DFT results

[DFT (PBEsol)] PbAg2MgSe4 in #121 (remark: without LO-TO splitting): highest Γ-point phonon frequency = 276 1/cm